Computed values

PET-MAD-S 1.6 (machine-learned potential) run on intermetallic Mg2Au4AgZn (P4/mmm, No. 123), neutral Au-on-Ag antisite defect, 32-atom cell, from the pure elements finished: formation enthalpy = -0.10 eV
HSE run on GaAl2N2P (P3m1), (11-20) surface, 10.0 Å film finished: conduction band minimum below the vacuum level = 3.81 eV
GGA-PBEsol run on samarium gold silicide SmAu2Si2 (I4/mmm, No. 139), Ca on the Sm site, 1 in 5 finished: DOS near EF (about ±0.4 eV) = 1.418 states/eV per atom, spin polarisation near the Fermi level = 79.83 %, net spin magnetisation per cell = 22.77 μB, maximum local spin moment = 5.568 μB
r²SCAN run on intermetallic SrIrZnSn (R3m, No. 160) finished: cell volume per atom = 24.1 A^3/atom
HSEsol run on (110) intermetallic CaMgAgGa surface (F-43m, No. 216), 4.9 Å film finished: DOS near EF (about ±0.2 eV) = 0.336 states/eV per atom
MACE-MPA-0 (machine-learned potential) run on manganese nickel nitride MnNiN2 (I-42d, No. 122) finished: C44 = 40.04 GPa, polycrystalline Poisson's ratio ν (Hill average) = 0.370, vL (polycrystal) = 5.540 km/s, transverse sound velocity vt of the polycrystalline aggregate = 2.518 km/s, Debye temperature from elastic constants = 393.3 K
r²SCAN+rVV10 run on cobalt chromium phosphide CoCrP2 (Pmc2_1, No. 26), (010) surface plane, 11.5 Å film finished: theoretical energy gap = 0.00 eV
r²SCAN run on niobium nickel phosphide Nb4NiP (P4/mcc, No. 124), neutral interstitial O atom, 24-atom cell finished: greatest distance moved by any host atom = 0.161 Å
DFT-LDA run on intermetallic TiW4 (I4/m, No. 87) finished: DOS near EF (about ±0.2 eV) = 0.564 states/eV per atom
HSE run on Cs3GaP2 (P21/c), Cd substituting for Ga (site 1 of 2), 1 in 8 finished: theoretical largest eigenvalue gap in the neighborhood of the Fermi level = 1.308 eV, theoretical occupied-unoccupied gap = 0.000 eV
revTPSS run on cesium hexafluorobromate (CsBrF6) (R-3m, No. 166), Cl on the Br site, 1 in 4 (remark: doubtful: it includes the strain energy of another functional's geometry) finished: energy of substitution = 2.51 eV
optPBE-vdW run on Cu2GeTe3 (Cm) finished: DOS near EF (about ±0.4 eV) = 0.240 states/eV per atom
r²SCAN run on strontium cobalt copper phosphide Sr2CoCuP2 (P-6m2, No. 187), neutral Sr vacancy, 24-atom cell (remark: doubtful) finished: net spin magnetisation per cell = 7 μB
SevenNet-l3i5 (machine-learned potential) run on Sc2Te3 (R-3) finished: C44 = 18.85 GPa, polycrystalline Poisson's ratio ν (Hill average) = 0.255, vL (polycrystal) = 3.188 km/s, transverse sound velocity vt of the polycrystalline aggregate = 1.828 km/s, Debye temperature from elastic constants = 193.4 K
PET-OMat-S (machine-learned potential) run on intermetallic VMnFeAl (F-43m, No. 216) finished: B0 = 185 GPa
HSE run on (110) SrSiAs2 surface (I-42d, No. 122), 5.0 Å film finished: theoretical direct gap Eg,dir = 1.996 eV